Computed values

Q: What does HSE03 give for a neutral Mo vacancy in MoIr5Al4 in P4/mmm (40-atom cell)?
A: The mean density of states in a window of roughly ±0.4 eV centred on EF is 0.244 states/eV per atom.

Q: What does OFR2 give for the neutral V_Al defect (site 4 of 5) in Sr2AuAl7 in No. 99 (40 atoms per supercell)?
A: The mean density of states in a window of roughly ±0.4 eV centred on EF is 0.340 states/eV per atom.

Q: What does HSE give for Nb substituting for Hf in HfZrN2 in Pmmn (1 in 8)?
A: The mean density of states in a window of roughly ±0.4 eV centred on EF is 0.215 states/eV per atom.

Task: estimate the HSE result for Mg3La4Ge in No. 123.
Answer: mean density of states in a window of roughly ±0.4 eV centred on EF 0.743 states/eV per atom

Q: What does r²SCAN give for In3S in No. 166?
A: The mean density of states in a window of roughly ±0.4 eV centred on EF is 0.340 states/eV per atom.

Task: estimate the LDA result for the neutral V_Al defect (14-fold site) in RuRh2Al3 in No. 123 (24 atoms per supercell).
Answer: mean density of states in a window of roughly ±0.4 eV centred on EF 0.521 states/eV per atom

Q: What does OFR2 give for the Sr_K defect in potassium hexafluoroplatinate(V) (KPtF6) in No. 166 (12.5% Sr substitution)?
A: The mean density of states in a window of roughly ±0.4 eV centred on EF is 0.885 states/eV per atom.

Task: estimate the GGA-PBEsol result for VCo2Ni3 in No. 8 (remark: doubtful).
Answer: mean density of states in a window of roughly ±0.4 eV centred on EF 1.215 states/eV per atom, spin polarisation in the vicinity of the Fermi level -33.97 %, largest on-site spin moment 1.081 μ_B and alloy formation enthalpy from the C2/m parent compounds VNi5 and VCo5 26.84 meV atom⁻¹

Q: What does GGA-PBEsol give for the neutral V_Sc defect (site 1 of 3) in Sc3As2 in No. 62 (40 atoms per supercell)?
A: The mean density of states in a window of roughly ±0.4 eV centred on EF is 0.833 states/eV per atom.

Task: estimate the r²SCAN result for Co3CuNi in Cm.
Answer: mean density of states in a window of roughly ±0.4 eV centred on EF 0.805 states/eV per atom, spin polarisation in the vicinity of the Fermi level -66.72 %, modulus of rigidity (Hill average) 84.89 GPa, Hill-averaged Young's modulus 223.3 GPa, largest on-site spin moment 1.972 μ_B and alloy formation enthalpy from the I4/m parent compounds Co4Ni and Cu4Ni 65.36 meV atom⁻¹

Q: What does GGA-PBEsol give for the neutral V_Zn defect in Sc4RhZnGa2 in No. 166 (32 atoms per supercell)?
A: The mean density of states in a window of roughly ±0.4 eV centred on EF is 0.615 states/eV per atom.

Q: What does SG4 give for Sc2Ag3 in No. 139?
A: The mean density of states in a window of roughly ±0.4 eV centred on EF is 0.698 states/eV per atom.